V_N–H complex near the SiO2/polar GaN interface, interface 1 (SiO2 on Ga-polar GaN(0001)), 1.3 Å into the GaN by HSE06 (remark: one site in one model; the passivant doesn't stay bonded at the defect) -> net spin moment, q = -2 0.00 μ_B, minimum bond length at the H atom (H–N bond), charge state -2 1.022 Å, atomic charge of H in the intrinsic atomic orbital basis, charge state -2 0.31 e
bixbyite In2O3 (Ia-3), Si on In's site next to Ti on In's site, charge +2, C1 symmetry, local vibrational mode: the 2nd highest of 5 found about its light atoms, mainly a stretch of O-Si by r2SCAN -> fractional contribution to the kinetic energy of the mode from one oxygen atom located 1.69 Å from the defect silicon 0.52, fraction of the mode's kinetic energy localized on the defect's Si atom 0.30, fractional contribution to the kinetic energy of the mode from one oxygen atom located 1.70 Å from the defect silicon 0.03, fractional contribution to the mode kinetic energy from an O atom in the neighbourhood of the defect 0.03, vibration angle of the defect's Si atom from a ⟨111⟩ direction 26 °
amorphous SiO2 surface at a coverage of 4.1 OH per nm², surface O atom (bonded to Si, and to Ge of the adsorbate; level with the adsorbate-free surface's top heavy atom; one of 2 alike) beside the adsorbed product of the step O-H* + O-GeCl3* → (O)2GeCl2* + HCl (earlier: GeCl4 binds at O-H and loses Cl as HCl), at a coverage of 0.69/nm² by r2SCAN ΔSCF on r2SCAN+rVV10 geometries (remark: its lab check passed, but had no case like this; one small patch, and a learned potential made the glass; the surface is metastable, as it has a lower form; the product may have lower forms) -> O 1s binding energy (referenced to the vacuum level of the adsorbate-free surface, calibrated to one measured line) 538.09 eV, XPS chemical shift of O 1s from the substrate component -0.12 eV, O 1s BE shift from the substrate line (initial-state part only) 0.11 eV, ΔBE_final(O 1s) vs. substrate peak -0.23 eV
bond scission of adsorbed CH2CHN(CH2)CH2 that gives CH2CHNCH2* and CH2* on the Al-terminated (10-11) surface of Ni2Al3 by harmonic transition-state theory on rev-vdW-DF2 (remark: this method missed its lab check on barriers) -> log10 k_fwd (s⁻¹) at 200 °C -2.3, log10 k_fwd (s⁻¹) at 300 °C 0.6, log10 k_fwd (s⁻¹) at 400 °C 2.6, log10(k_rev/s⁻¹) at 300 °C, per site at unit coverages -8.8
bare Mo(110), one impact of a neutral 25 eV H atom, incident along the normal, on a line that passes 0.87 Å from Mo at the top and 0.84 Å from Mo 2.1 Å below the top, slab at 0 K, at the moment of the greatest force on the projectile by RPBE on r2SCAN geometries (remark: not checked against measurements; one trajectory, not a mean; leaves out the loss to the electrons, which may be larger) -> potential energy U, with U = 0 for the slab at rest and the projectile infinitely far away 22.35 eV
decomposition of AlH(CH3)2* to Al(CH3)2* + H* over Al/Ir-terminated IrAl(110) in the presence of preadsorbed atomic chlorine (7.8 atoms/nm²), slab area 1.02 × 10⁻¹⁴ cm² per cell by harmonic transition-state theory on r2SCAN+rVV10//rev-vdW-DF2 (remark: the same calculation in rev-vdW-DF2 missed its lab check on clean surfaces' barriers; the saddle has no imaginary mode on a rigid slab; the layer rearranges into a higher form than its reference, and a lower one may exist; any barrier to entering the layer is left out; the saddle is mainly another motion than the bond's breaking) -> log10 of the reactive sticking probability at 300 °C, assuming no blocking by the layer 0.0
elementary step SiH(CH3)3* → Si(CH3)3* + H* on Cl-covered Ir(111) with 7.8 preadsorbed Cl atoms per nm², slab area 1.03 × 10⁻¹⁴ cm² per cell by RPBE//rev-vdW-DF2 (remark: the search may have missed a lower arrangement of the layer; the reactant is unbound in this method, so this means little) -> Ea from the adsorbed reactant 1.60 eV
a-GeSe2, reaction Ge-Se + NH3 → Ge-NH2 + H-Se of one molecule with one Ge-Se bond, at one 2.4 Å bond picked for a low product, with the attacked Ge bonded to 4 Se, and the leaving Se to 1 Se and 1 Ge at an angle of 108° to the bond by rev-vdW-DF2 on r2SCAN+rVV10 geometries (remark: the same calculation in r2SCAN+rVV10 missed its lab check on reaction energies; a learned potential made the glass) -> E(product) − E(empty glass) − E(free molecule) 0.11 eV
a shorted capacitor of polar (Pca21) Hf0.5Zr0.5O2 (001) between O-ended RuO2(100) electrodes, 8 cation planes thick, ordered alloy, rutile RuO2 strained to fit the film, abrupt single-domain model, polarization counted from cubic fluorite, with 1/2 O added for each outermost cation at its top interface, polarized toward the top interface, planes counted from the interface that the polarization points away from by r2SCAN+rVV10 (remark: not checked against measurements) -> DOS at the Fermi level in cation layer 1 0.049 per eV per cation, DOS at the Fermi level in cation layer 2 0.0033 per eV per cation, DOS at the Fermi level in cation layer 3 0.00045 per eV per cation, DOS at the Fermi level in cation layer 4 4e-05 per eV per cation, DOS at the Fermi level in cation layer 5 4.8e-05 per eV per cation, DOS at the Fermi level in cation layer 6 0.00044 per eV per cation
Ge (Fd-3m), N on Ge's site at the Lomer edge dislocation, Burgers vector 1/2⟨110⟩, line along ⟨110⟩, glide plane (001), core structure: 5/7 ring, one defect per 16.1 Å of line by HSE06 on r2SCAN geometries (remark: the same calculation in r2SCAN missed its lab check in Si; an electronic state is unsure; the crystal between the cell's cores is strongly sheared) -> segregation energy to the dislocation for charge state +1, sign chosen so that positive means attraction 2.14 eV
baddeleyite (zirconium(IV) oxide), C interstitial defect, total magnetic moment 1 μB for q = -1 and 0 μB for q = -2, metastable configuration at q = -1 by DD-r2SCAN (remark: one charge is never the lowest (negative U); the host also self-traps holes; such values missed their lab check) -> Eem^vert (h⁺ capture, initial q = -2) 2.54 eV, vertical optical ionization energy, hole to the valence band, initial charge state -1 4.78 eV
cyclo[CH(SiI3)CHCHCHCH] adsorbed on Si/Ti-terminated Ti5Si3(0001) by optB88-vdW//rev-vdW-DF2 (remark: the same calculation in rev-vdW-DF2 missed its lab check; the program warned about an electronic state; some starts fell apart, so it may be short-lived) -> adsorption energy E_ads (negative = bound) -2.42 eV, formation energy (gas-phase reference states: HI, SiH4, CH4, H2) 1.30 eV
amorphous InGaZnO4 (cooled at 3 K/ps), In atom (bonded to 6 O; 3.49 Å from the defect) at an O vacancy holding one H (charge -1; as H on metal; the missing O was bonded to 3 Ga; nearest metals Ga at 1.7 Å, Ga at 2.0 Å, Ga at 2.2 Å, Ga at 3.0 Å and Zn at 3.3 Å) by r2SCAN (remark: not checked against measurements; a learned potential made the glass; metals trap two of the electrons, and in HSE06 such forms are almost never as stable as charge +1; without the cell's charged background, about 0.2 eV higher per unit of positive charge; with the core hole its sign may differ) -> initial-state indium 1s core-electron binding energy minus its mean value in the film without defects -0.21 eV, change in the atom's initial-state In 1s binding energy on introducing the defect 0.05 eV
decomposition of adsorbed CH2C to adsorbed CH2 and adsorbed atomic carbon on Al-terminated NiAl(100) by rev-vdW-DF2 -> C–C distance at the transition state (breaking bond) 2.21 Å, magnitude of the imaginary vibrational wavenumber at the saddle point, slab kept rigid 393 cm-1, transition-state net Bader charge of the adsorbate -3.14 e, zero-point energy correction to the forward activation energy -0.08 eV
HCl-induced cleavage of the Sn-O bond in the Sn(OH)3-OGa(OH)2(H2O) cluster model of an In, Ga, Zn or Sn oxide (e.g. IGZO or ITO), in aqueous solution, microsolvated by 3 additional H2O, c(preassociated etchant) = 1 mol/L, entering ligand first adds to the metal center by ωB97M-V/C-PCM//B3LYP-D4 (remark: this method missed its lab check; includes the metal's uptake of water; the metal may hold too few waters; forms with a further bridge, which can be much lower, were left out) -> ΔG‡(TS1) vs. separated reactants (Sn–Cl formation, 25 °C) -71.2 kJ mol⁻¹, free energy at 25 °C of the intermediate with the bond unbroken and a new non-aqua ligand on the metal centre, relative to the isolated reactants -134.3 kJ mol⁻¹, ΔG_TS2 relative to the free reactants (Sn-O breaking, T = 25 °C) -79.5 kJ mol⁻¹, product-complex free energy at 25 °C, referenced to the free reactants -110.1 kJ mol⁻¹
rutile germanium(IV) oxide, Ge-site Bi by HSE06 (remark: a charge may not be stable; this method missed its lab check on levels) -> no-phonon line energy for hole trapping by the defect in charge state 0 2.80 eV, structural relaxation energy after a defect of charge 0 captures a hole 1.08 eV, average vibrational quantum for hole capture by a center of charge 0 85 meV, lower bound on the HR factor for hole capture at charge 0 12.7, classical hole capture barrier from the configuration coordinate diagram (initial charge 0) 0.69 eV, peak emission energy Eem for hole capture at charge 0 (if radiative) 1.73 eV
the third intermediate in the aqueous cleavage of the Si-N bond of SiF2-NH in the ring SiF2NH(SiH2NH)3 (a cluster model of silicon nitride) by HF2⁻, 3 further explicit waters, etchant at 1 mol/L, associative path; at this point: adduct by B3LYP-D4/C-PCM -> Si(central)–N(leaving) bond length 1.832 Å
corundum (aluminum(III) oxide), F–C defect pair (F_O–C_O), in the q = -3 charge state by r2SCAN (remark: leaves out electrons in basins with no nucleus) -> Al Bader charge (one atom, 0.7 Å from the defect center) 2.22 e, Al Bader charge (one atom, 2.0 Å from the defect center) 2.47 e, O Bader charge (one atom, 2.1 Å from the defect center) -1.69 e, Al Bader charge (one atom, 2.5 Å from the defect center) 2.30 e, O Bader charge averaged over 2 atoms located 2.6 Å from the center of the defect -1.69 e, Al Bader charge (one atom, 2.6 Å from the defect center) 2.44 e
(111) surface of copper, initially bare, with 13.7 hydrogen atoms added per square nanometer, recoil ejection of H from the surface, outward normal impulse on an outermost hydrogen atom bound to the surface via 3 copper neighbors, recoil energy 2.76 eV, one trajectory in a 0.66 nm² simulation cell at 0 K by r2SCAN molecular dynamics -> sphere-integrated magnetic moment on the H after 2.42 fs 0.00 μ_B, sphere-integrated magnetic moment on the H after 5.38 fs 0.00 μ_B, sphere-integrated magnetic moment on the H after 9.9 fs 0.30 μ_B, sphere-integrated magnetic moment on the H after 15.62 fs 0.35 μ_B
Al substituting for Ru at the Σ9 (221)[1-10] symmetric tilt grain boundary in CsCl-type RuAl, one antisite atom per 0.80 nm² by PBEsol (remark: not checked against measurements) -> impurity segregation energy at the most favourable site with respect to a substitutional lattice site in bulk RuAl (negative = exothermic) -0.78 eV
Li+Ti co-substituted rocksalt GaN (cation-site fractions: 2.08% Li, 4.17% Ti), zero stress, one Ga45Ti2LiN48 special quasirandom structure (SQS) by PBEsol (remark: not checked against measurements) -> cell length a 4.223 Å
hydroxylated monoclinic-phase HfO2(-111) at 2.3 terminal plus 2.3 bridging OH per nm², reaction O-H* + O-Mg(C5H5)* → (O)2Mg* + CpH (later ligand exchange; following O-H* + MgCp2 → O-Mg(C5H5)* + CpH; the grafted Mg is bonded to two O and one OH of the surface), simulation box cross-sectional area: 1.31 nm2 by r2SCAN+rVV10 -> Hirshfeld (stockholder) charge of the reacting O atom in the transition structure -0.46 e, Hirshfeld (stockholder) charge of the reacting H atom in the transition structure 0.05 e, Hirshfeld (stockholder) charge of the reacting Mg atom in the transition structure 0.44 e, vacuum-aligned highest occupied eigenvalue of the slab in the final state without any gas-phase product -5.78 eV, lowest unoccupied orbital energy of the slab on the vacuum scale after the step, once any gaseous product has left -1.61 eV
P-4m2 Si3Ge with 3.8×10²⁰ Bi atoms/cm³ occupying 3.12% of the Ge positions, ordered alloy supercell, periodic charge-neutral doping, pristine r2SCAN lattice constants, SOC not included by LAK on r2SCAN geometries (remark: not checked against measurements) -> shift with doping of the lowest-lying state of the split conduction band minimum (CBM) -0.149 eV, spectral weight of the lowest sublevel of the split CBM 84 %, energy shift on doping of the second-lowest component of the split conduction band minimum 0.233 eV, unfolding weight of the second CBM sublevel in order of increasing energy 11 %
initially clean TiN(100) with 8.4 Cl atoms added per nm², recoil ejection of TiCl from the surface, individual trajectory after a 10.87 eV surface-normal kick toward the vacuum on TiCl as a whole, linked to the slab by 5 Ti–N bonds, its Ti located 2.21 Å below the uppermost atom, 0.71 nm² cell at 0 K by r2SCAN molecular dynamics -> kinetic energy of the TiCl centre-of-mass motion normal to the surface after 10.25 fs 10.16 eV, kinetic energy of the TiCl centre-of-mass motion normal to the surface after 21.51 fs 8.66 eV, kinetic energy of the TiCl centre-of-mass motion normal to the surface after 33.32 fs 7.07 eV, kinetic energy of the TiCl centre-of-mass motion normal to the surface after 46.19 fs 6.08 eV, kinetic energy of the TiCl centre-of-mass motion normal to the surface after 60.48 fs 5.67 eV, kinetic energy of the TiCl centre-of-mass motion normal to the surface after 74.55 fs 5.38 eV